First-principles data

Task: estimate the r2SCAN result for B2FeMg2Rh5 [P4/mbm].
Answer: Bader volume averaged over Mg sites 5.3 Å³, Bader volume averaged over Fe sites 10.7 Å³, Bader volume averaged over Rh sites 18.1 Å³ and Bader volume averaged over B sites 7.3 Å³

Task: estimate the r2SCAN result for Ni3PZn2 [R-3m].
Answer: CIELAB lightness 79, CIE 1976 a* coordinate 2, b* 8 and C* (CIELAB color) 8

Q: What does r2SCAN give for AgCa2Y [P4mm]?
A: The CIELAB lightness is 81, the CIE 1976 a* coordinate is 5, the b* is 8 and the C* (CIELAB color) is 9.

Q: What does r2SCAN give for CuGaNi2 [Fm-3m]?
A: The minimum nickel–copper bond distance d_min is 2.45 Å and the minimum nickel–gallium bond distance d_min is 2.45 Å.